Calculated properties

Formula  Symmetry  System  Method  Remark  Result
F4̄3m AlSb(111)B covered by Fd3̄m LaNi₂(111), lattice match 2  -  -  r²SCAN+rVV10  -  minimum atom–atom distance between film and substrate 2.43 Å; dipole potential step across the interface -0.496 eV
P3₁21 GeO₂(101̄1) covered by Pca2₁ HfO₂(110), lattice match 2  -  -  r²SCAN+rVV10  -  minimum atom–atom distance between film and substrate 1.70 Å
Fm3̄m CaS(100) covered by P4/nmm HfSiS(001)  -  -  r²SCAN+rVV10  this method failed a lab check: work of separation  work of separation W_sep 0.339 J/m²
ZrSeS on WSi2N4  -  -  r²SCAN+rVV10 with HSE06 band edges  this method failed a lab check: barrier for holes  valence band offset Ev(WSi₂N₄) − Ev(ZrSeS) 0.592 eV
F4̄3m ZnSe(110) covered by P6₃mc GaN(112̄0)  -  -  r²SCAN+rVV10  -  work of separation W_sep 0.869 J/m²; minimum atom–atom distance between film and substrate 1.96 Å; dipole potential step across the interface -0.307 eV
single-layer MoSSe (S side down) contacted by NiSi₂(110)  -  -  r²SCAN+rVV10 with HSE06 band edges  this method failed a lab check: a barrier's change between two contacts, against spectra  φBn 0.641 eV; φBp 1.31 eV
orthorhombic B₂CrV₃  Amm2  -  DFT (r2SCAN)  -  maximum atomic magnetic moment μ_max 1.02 μ_B; spontaneous magnetization 0.05 T; Fermi-level spin polarization magnitude 28 %
hexagonal C₂TiW  P6₃/mmc  partner: Ni(001)  DFT (r2SCAN)  -  work of adhesion at the interface with Ni(001) calculated with the r2SCAN functional 3.64 J/m²
MoS₂/PtTe₂ van der Waals heterostructure  -  -  r²SCAN+rVV10 with HSE06 band edges  -  conduction band offset Ec(MoS₂) − Ec(PtTe₂) -0.178 eV
Pnma SrZrO₃(001)/F4̄3m CdTe(110) interface  -  -  r²SCAN+rVV10 with HSE06 band edges  -  valence band offset Ev(SrZrO₃) − Ev(CdTe) -2.44 eV; conduction band offset Ec(SrZrO₃) − Ec(CdTe) 1.57 eV
Fm3̄m TiN(100) on a F4̄3m TiCoSb(100) substrate  -  -  r²SCAN+rVV10 with HSE06 band edges  this method failed a lab check: a barrier's change between two metals on one substrate  φBn 0.417 eV; φBp 0.983 eV
Fm3̄m KF(100)/I4₁/amd TiO₂(112) interface  -  -  r²SCAN+rVV10 with HSE06 band edges  -  valence band offset Ev(KF) − Ev(TiO₂) 0.183 eV; conduction band offset Ec(KF) − Ec(TiO₂) 4.99 eV
Ag in contact with Si(111)  -  -  DFT (r2SCAN)  -  areal energy density of the interface 0.678 J/m²
P6₃/mmc MoTe₂(0001) covered by R3̄ MgPSe₃(0001)  -  -  r²SCAN+rVV10  -  work of separation W_sep 0.305 J/m²; minimum atom–atom distance between film and substrate 3.97 Å; dipole potential step across the interface -0.128 eV
Fd3̄m Si(111) covered by P6₃/mmc Pt₂B(0001), lattice match 2  -  -  r²SCAN+rVV10  this method failed a lab check: work of separation  work of separation W_sep 3.64 J/m²
Fm3̄m LiCl(100) covered by Fd3̄m LaRu₂(100)  -  -  r²SCAN+rVV10  this method failed a lab check: work of separation  work of separation W_sep 0.530 J/m²
tetragonal AlB₄Fe₈Mn₄  P4̄m2  -  DFT (r2SCAN)  -  E_form -0.23 eV atom⁻¹
Fm-3m PtIn2(111) on F-43m ZnS(111)B, fit 4  -  -  r²SCAN+rVV10 with HSE06 band edges  this method failed a lab check: a barrier's change between two metals on one substrate  φBn 1.70 eV; φBp 1.70 eV
FeTi deposited on a-Al₂O₃  -  -  DFT (r2SCAN)  a learned potential made the glass; this method failed a lab check: effective work function on HfO₂  eWF 3.54 eV
R3̄m Bi₂Se₃(0001)/P2₁/m V₂O₅(001) interface  -  -  r²SCAN+rVV10 with HSE06 band edges  -  valence band offset Ev(Bi₂Se₃) − Ev(V₂O₅) 2.44 eV; conduction band offset Ec(Bi₂Se₃) − Ec(V₂O₅) -0.176 eV
Zr5Te4  I4/m  (110) surface  DFT (r2SCAN)  -  surface energy γ 0.49 J/m²
tetragonal SiTi₂  I4/mcm  partner: Cu(111), face: (0 0 1)  r²SCAN+rVV10  -  DFT (r2SCAN+rVV10) work of adhesion to the copper (111) surface 3.77 J/m²; r2SCAN+rVV10 wetting ratio with Cu(111) 1.01
P6₃mc GaN(0001)A covered by Pm3̄m TmIn₃(111)  -  -  r²SCAN+rVV10  this method failed a lab check: work of separation  work of separation W_sep 3.41 J/m²
P4/mmm NbRu(101) on I4/mcm CsN3(112)  -  -  r²SCAN+rVV10  -  minimum atom–atom distance between film and substrate 1.94 Å; dipole potential step across the interface 2.90 eV